Simulation summary

RhHgTeO6 [C2/c] was studied in r2SCAN, where its electron effective mass m* equals 2.90 m_0.

RuNbLaGe2 [I-4m2] was studied in r2SCAN, where its crystal density equals 8.03 g/cm3.

Within r2SCAN, TaZr5Si4 [P4/m] is found to have a zirconium 4d density of states at the Fermi energy per eV per zirconium atom of 0.79, a tantalum 5d density of states at the Fermi energy per eV per tantalum atom of 0.85 and a silicon 3p density of states at the Fermi energy per eV per silicon atom of 0.095.

Within r2SCAN, SrCa2V2O8 [R-3m] (remark: elastically unstable) is found to have an elastic constant C11 of 127 GPa, an elastic constant C12 of 62.1 GPa, an elastic constant C13 of 77.8 GPa, an elastic constant C33 of 244 GPa, an elastic constant C44 of -4.8 GPa and an elastic constant C14 of 10.6 GPa.

Ge5Te6 [R-3m] was studied in r2SCAN+rVV10, where its unscreened Drude plasma frequency ħω_p equals 3.33 eV, its smallest principal value of unscreened ħω_p equals 2.66 eV, its solar absorptance of an opaque sample equals 39 %, its visible light transmission (VLT) through a 10 nm film equals 8 % and its average interband contribution to Im(ε) in the 800–2500 nm range equals 17.

Within r2SCAN+rVV10 shifted to the HSE06 gap, C5H6O2S3Se [P21/c] is found to have a calculated onset energy in excess of the band gap Eg of 0.11 eV, a direct optical absorption onset E_onset at 10 μm⁻¹ of 2.80 eV, an α_dir(589 nm) of 0.00 per μm and a photovoltaic efficiency limit of a 0.5 μm film from direct optical transitions of 8.7 %.

Ni5MnGe [P4/mmm] was studied in r2SCAN, where its absorptive part of the interband relative permittivity at 3 eV equals 12 and its absorptive part of the interband relative permittivity at 5 eV equals 7.9.

Within r2SCAN, AlMn3Hf2 [P63/mmc] is found to have a plasma frequency ωp of 2.02 eV, an rms band velocity at the Fermi level of 2.11 ×10⁵ m/s, a resistivity–mean free path product (ρλ) of 26.8 ×10⁻¹⁶ Ω m², a lowest plasma frequency ωp of 2.00 eV, a largest principal plasma frequency of 2.07 eV and a resistivity scaling figure of merit ρλ for the best axis of 24.1 ×10⁻¹⁶ Ω m².

AlPt9Nb2 [P4/mmm] was studied in r2SCAN, where its E_form equals -0.7 eV per atom.

Zn11CuMg17 [Cm] was studied in r2SCAN, where its volume per atom equals 18 Å3/atom.

L21 InAu2Nd was studied in r2SCAN (remark: 4f levels left out), where its calculated bandgap energy equals 0.0 eV.

Rb2PbCl4 [Pbam] was studied in r2SCAN+rVV10, where its Vzz(Rb) equals -2.68 ×10²¹ V/m², its asymmetry parameter of the electric field gradient at Rb equals 0.94, its magnitude of CQ(Rb) equals 8.65 MHz, its highest ν_NQR(Rb) equals 4.92 MHz, its Vzz(Pb) equals -14.5 ×10²¹ V/m² and its asymmetry parameter of the electric field gradient at Pb equals 0.82.